Simulation summary

Ag (Fm-3m), Zr migration by the vacancy mechanism, path: the lowest for long-range travel, on Ag's site, paired with a vacancy of Ag
functional: r²SCAN
remark: a rival form or path lies close; the same calculation in PBEsol missed its lab check
migration volume (positive if pressure raises the barrier): 0.5 Å³
slope of the migration barrier with tensile biaxial strain in the (111) plane (minimum over orientations): -29 meV/%
slope of the migration barrier with tensile biaxial strain in the (111) plane (maximum over orientations): 22 meV/%
slope of the migration barrier with tensile strain under uniaxial stress along [100] (minimum over orientations): -56 meV/%
slope of the migration barrier with tensile strain under uniaxial stress along [100] (maximum over orientations): 27 meV/%

clean (100)-oriented TiN surface, reaction [C4H9S]* + WF6 → F* + [C4H9S]WF5 at a full inhibitor layer of butanethiol (bound by BuSH → C4H9S* + ½ H2; 5.6 per nm²), 1.78 nm² cell
functional: rev-vdW-DF2//r²SCAN+rVV10
remark: not checked against measurements; in the adsorbed product the ligand only bridges to the surface; other bonds change too; the reference layer relaxed to a lower form
reaction energy (from the separated reactants to the adsorbed products): 1.03 eV

an N dangling bond (backed by two Si and one Ga) near the interface of Si3N4 on the polar faces of Al0.25Ga0.75N, 1.1 Å into the amorphous Si3N4 from interface 1, the metal face, (0001), of Al0.25Ga0.75N against Si3N4, total charge 0, reaction: N• + H2 → N-H + H
functional: RPBE
remark: one path at one site in one model; the released atom ends up bonded, not free; more than one step, with one saddle converged; not checked against measurements
energy of the transition state relative to the neutral dangling bond alone and H2 in the gas: 2.39 eV

the transition state of the gas-phase protolysis BCl3 + HCOOH → BCl2OCHO + HCl, singlet path
functional: ωB97X-D3(BJ)
B-Cl distance (breaking bond): 2.28 Å
B-Cl Mayer bond order (breaking bond): 0.52
H-O distance (breaking bond): 1.42 Å
H-O Mayer bond order (breaking bond): 0.23
B-O distance (forming bond): 1.44 Å
B-O Mayer bond order (forming bond): 1.04

the aqueous cleavage of the Zr-O bond of ZrF3-OZr(OH)3 (a cluster model of ZrO2) by H2O2 (keeping its O-O bond), 3 further explicit waters, etchant at 1 mol/L, a path on which the metal first binds the new group
functional: ωB97M-V/C-PCM//B3LYP-D4
remark: this method missed its lab check; the metal has fewer neighbors than in many solids, so may react far more easily than its film; the metal may hold too few waters; ωB97M-V's barriers on metals are below measured ones; forms with a further bridge, which can be much lower, were left out
Gibbs energy barrier at 25 °C (largest rise from the reactants or any minimum reached first): 57.7 kJ/mol
log10 of the Eyring rate per bond in s⁻¹ (25 °C, 1 mol/L of etchant): 2.7

defect complex of N_O and H near the interface of amorphous HfO2 on amorphous InGa3Zn2O8, 6.4 Å into the amorphous InGa3Zn2O8 from interface 1
functional: HSE06
remark: one site in one model; the passivant doesn't stay bonded at the defect; its depth differs with its charge; this method missed its lab check
isotropic N-14 hyperfine coupling of the atom with the most spin (charge state +1): 32.5 MHz

hydrogen-terminated germanium (111) with one Ge-H bond per top-layer atom, etch step (*Ge)SiI3 + HF(g) + H2O(g) → *GeH + H2O(g) + SiI3F(g) (HF breaking the last Si-Ge back bond, with H2O as the proton's relay), 1.25 nm² cell
functional: r²SCAN+rVV10
remark: the saddle covers only part of the step
Si-F distance at the transition state (a bond that the reaction forms): 1.63 Å
O-H distance at the transition state (a bond that the reaction forms): 1.02 Å
Ge-H distance at the transition state (a bond that the reaction forms): 2.26 Å
F-H distance at the transition state (a bond that the reaction breaks): 2.60 Å
O-H distance at the transition state (a bond that the reaction breaks): 1.03 Å
Si-Ge distance at the transition state (a bond that the reaction breaks): 3.21 Å

amorphous InGaZnO4 of low density (4.75 g/cm³), O atom (bonded to 1 In, 2 Ga and 1 Zn; to 1 In, 1 Ga and 1 Zn without the defect; 2.94 Å from the defect) at interstitial H (charge -1; as H on metal; nearest metals In at 1.7 Å, Zn at 3.2 Å, Ga at 3.4 Å, Ga at 3.7 Å and Zn at 3.8 Å)
functional: LAK on r²SCAN geometries
remark: such values missed their lab check; a learned potential made the glass; usually not the lowest form at this charge; the sign means little, as η is near 1
quadrupole coupling C_Q of ¹⁷O: -2.82 MHz